First-principles data

Li2MgBr4 (No. 65), I(Br) defect (5-fold site), 3.12% I | DFT-HSE06 | theoretical widest gap near the Fermi level 5.558 eV | theoretical gap between filled and empty levels 5.558 eV
Ba4Pb2Bi5 (P2/m) | DFT-PBEsol | density of states within about 0.4 eV of the Fermi level 0.499 states/eV per atom | shear modulus (Hill average) 15.51 GPa | Young's modulus (Hill average) 40.43 GPa | highest zone-centre vibration of the computed cell 117.7 cm⁻¹ | Poisson's ratio (Hill average) 0.303 | longitudinal speed of sound in a polycrystal 2.602 km/s
Sn3Si5 (P3m1), Al substituting for Sn (next to 3 Si and 1 Sn), 16.7% Al | DFT-PBEsol | density of states within about 0.4 eV of the Fermi level 0.203 states/eV per atom
SrPtH4 (No. 71), V(H)^0 defect, 36-atom cell | DFT-r2SCAN (remark: doubtful) | net spin moment of the cell 1 μB
ScZr3Pd12 (P4/mmm) | BEEF-vdW | density of states within about 0.4 eV of the Fermi level 0.104 states/eV per atom
BaCaTi2O6 (No. 25) | DFT-HSE06 | theoretical band gap 3.78 eV
BaV3O8 (No. 11), Cl(O) defect (site 6 of 6), 6.25% Cl | DFT-HSE06 | lattice constant a 7.530 Å | lattice constant b 5.594 Å | lattice constant c 8.602 Å | mean distance from the doped site to its 2 nearest neighbours 2.492 Å | change in volume per atom 7.162 %
Ir4BiAs3S4 (No. 146) | evGW0@PBEsol | theoretical band gap 1.61 eV
K2NbSnO6 (No. 225) | mBEEF | density of states within about 0.4 eV of the Fermi level 0.506 states/eV per atom
Sc3Pd2AlGa3 (No. 174) | SevenNet-0 (machine-learned potential) | shear modulus (Hill average) 14.54 GPa | Young's modulus (Hill average) 41.23 GPa | elastic constant C11 124.7 GPa | elastic constant C12 85.63 GPa | elastic constant C13 87.11 GPa | elastic constant C33 79.39 GPa
zinc-blende gallium antimonide (No. 216), Ni(Ga) defect, 1 in 16 | DFT-HSE06 | theoretical gap between filled and empty levels 0.000 eV | largest spin moment on one atom 0.878 μB
BaPt4Si4, (100) film, about 13 Å thick (on the ordered crystal's own axes) | DFT-HSE06 | theoretical band gap 0.00 eV
La2GaN3(001) slab (No. 15), 5.9 Å film | DFT-PBEsol | ionization potential 3.91 eV
TiCoRh (No. 13) | MACE-MPA-0 (machine-learned potential) | volume 13.4 Å³/atom
TiNb2Ru3 (P-3m1), (10-10) surface, 11.4 Å film | HISS | work function 3.80 eV
ordered PdIn0.5Ga0.5(11-20) slab (No. 194), 8.3 Å film | DFT-HSE06 (remark: doubtful: it includes the strain energy of another functional's geometry) | surface energy 1.19 J/m2
Ag13In3 (No. 38), Hg(In) defect (next to 11 Ag and 1 In), 1 in 6 | DFT-PBEsol (remark: doubtful) | density of states within about 0.4 eV of the Fermi level 0.261 states/eV per atom
SnBiTe3 (No. 162) | vdW-DF-C09 | formation energy -0.16 eV/atom
Ag5Cu (P4/mmm), (110) surface, 4.0 Å film | HISS (remark: doubtful: it includes the strain energy of another functional's geometry) | surface energy 0.94 J/m2
monoclinic strontium orthosilicate, Ag(Sr) defect (8-fold site), 1 in 8 | r2SCAN+D3(BJ) | net spin moment of the cell 1 μB | largest spin moment on one atom 0.438 μB
VTaC2, (100) thin film, about 13 Å thick, with W for the outermost V | DFT-r2SCAN | theoretical band gap 0.00 eV
Ta8Ru(100) slab (No. 139), 9.7 Å film | HISS (remark: doubtful: it includes the strain energy of another functional's geometry) | surface energy 3.23 J/m2
Y8Te (No. 189), Te(i)^0 defect, 27-atom cell, Y-rich | DFT (LDA) (remark: doubtful: it includes the strain energy of another functional's geometry) | formation energy 0.54 eV
La4PSe2S (I4/mmm) | SevenNet-l3i5 (machine-learned potential) | elastic Debye temperature 257.1 K